DFT results

## Fm-3m Ag(110) on P63mc BeO(10-10)
r2SCAN+rVV10 results
d_min (film–substrate): 2.45 Å
interfacial dipole energy: 0.480 eV

## cubic CuI(100) on top of cubic Si(100)
r2SCAN+rVV10 results
d_min (film–substrate): 2.26 Å
interfacial dipole energy: 0.631 eV

## hcp Lu(10-10) on top of cubic LiCl(100)
r2SCAN+rVV10 results
d_min (film–substrate): 2.72 Å
interfacial dipole energy: 0.989 eV

## P63/mmc Ti(0001) on Pnma LaInO3(110)
r2SCAN+rVV10 results
d_min (film–substrate): 1.92 Å
interfacial dipole energy: 1.11 eV

## cubic TaN(100) on top of tetragonal ZrO2(001)
r2SCAN+rVV10 results
d_min (film–substrate): 2.06 Å
interfacial dipole energy: -1.19 eV

## cubic TmAu(110) on top of tetragonal SnO2(110)
r2SCAN+rVV10 results
d_min (film–substrate): 2.15 Å
interfacial dipole energy: -2.17 eV

## Cmcm SnSe(010) on 6H SiC(10-10)
r2SCAN+rVV10 results
d_min (film–substrate): 2.22 Å
interfacial dipole energy: -1.06 eV

## Fm-3m Co2FeAl(111) on Pna21 BeSiN2(010)
r2SCAN+rVV10 results
d_min (film–substrate): 1.83 Å
interfacial dipole energy: -0.649 eV

## tetragonal Pd4Se(001) on top of monoclinic Y2Si2O7(110)
r2SCAN+rVV10 results
d_min (film–substrate): 2.13 Å
interfacial dipole energy: 0.458 eV

## tetragonal Hf5Te4(100) on top of cubic C(110)
r2SCAN+rVV10 results
d_min (film–substrate): 2.14 Å

## cubic LuS(100) on top of rhombohedral ZnSnO3(11-20)
r2SCAN+rVV10 results
d_min (film–substrate): 2.06 Å
interfacial dipole energy: -2.88 eV

## cubic Co2MnSi(110) on top of cubic ZnAl2O4(110)
r2SCAN+rVV10 results
d_min (film–substrate): 1.87 Å
interfacial dipole energy: 0.0677 eV

## hexagonal Pt2B(0001) on top of cubic CaS(100)
r2SCAN+rVV10 results
d_min (film–substrate): 2.42 Å
interfacial dipole energy: 2.63 eV

## Pm-3m RuAl(111) on F-43m ZnS(111)A, fit 3
r2SCAN+rVV10 results
d_min (film–substrate): 2.35 Å
interfacial dipole energy: 0.906 eV

## P63/mmc PtSb(10-11) on Fm-3m Li2Te(111)
r2SCAN+rVV10 results
d_min (film–substrate): 2.61 Å
interfacial dipole energy: 1.57 eV

## P21/m MoTe2(001) on Fm-3m Na2Te(110)
r2SCAN+rVV10 results
d_min (film–substrate): 3.38 Å
interfacial dipole energy: 0.336 eV

## cubic TmMg(100) on top of cubic SrO(100)
r2SCAN+rVV10 results
d_min (film–substrate): 2.23 Å
interfacial dipole energy: 2.74 eV

## tetragonal TiH2(101) on top of orthorhombic MgGeN2(010), fit 3
r2SCAN+rVV10 results
d_min (film–substrate): 1.85 Å
interfacial dipole energy: 0.103 eV

## hexagonal BeO(0001)A on top of hexagonal MoS2(0001)
r2SCAN+rVV10 results
d_min (film–substrate): 2.97 Å

## marcasite-type NiSb2(110) on top of cubic Ba2MgWO6(110)
r2SCAN+rVV10 results
d_min (film–substrate): 1.92 Å
interfacial dipole energy: 0.796 eV

## orthorhombic CaNb2O4(010) on top of tetragonal Ba2TiSi2O8(110)
r2SCAN+rVV10 results
d_min (film–substrate): 2.09 Å

## tetragonal ZrS(001) on top of rhombohedral Ti2O3(0001)
r2SCAN+rVV10 results
d_min (film–substrate): 2.44 Å

## cubic TaIr3(100) on top of cubic BaTe(100)
r2SCAN+rVV10 results
d_min (film–substrate): 2.71 Å
interfacial dipole energy: 2.03 eV

## hexagonal Ta5N6(0001) on top of rosiaite-type PbSb2O6(11-20), fit 3
r2SCAN+rVV10 results
d_min (film–substrate): 1.81 Å
interfacial dipole energy: -2.00 eV

## rhombohedral PdCoO2(01-12) on top of cubic AlSb(110)
r2SCAN+rVV10 results
d_min (film–substrate): 1.78 Å
interfacial dipole energy: 0.632 eV

## P42/mnm MoO2(100) on I-42d CuAlS2(103)
r2SCAN+rVV10 results
d_min (film–substrate): 1.82 Å
interfacial dipole energy: 0.0719 eV

## orthorhombic FeAl6(001) on top of orthorhombic ZnSiN2(100)
r2SCAN+rVV10 results
d_min (film–substrate): 1.81 Å
interfacial dipole energy: -0.391 eV

## hexagonal WC(10-10) on top of NaCl-type LiH(100), fit 2
r2SCAN+rVV10 results
d_min (film–substrate): 1.11 Å
interfacial dipole energy: 1.49 eV

## cubic ScPtSb(110) on top of SiC(100) [F-43m], fit 2
r2SCAN+rVV10 results
d_min (film–substrate): 2.05 Å

## fcc Pt(100) on top of perovskite CaSnO3(010)
r2SCAN+rVV10 results
d_min (film–substrate): 2.11 Å
interfacial dipole energy: 0.685 eV

## β-W(110) on top of cubic BaSnO3(110)
r2SCAN+rVV10 results
d_min (film–substrate): 1.85 Å
interfacial dipole energy: 0.241 eV

## hexagonal MnAs(10-11) on top of hexagonal BN(0001), fit 2
r2SCAN+rVV10 results
d_min (film–substrate): 2.58 Å
interfacial dipole energy: 1.11 eV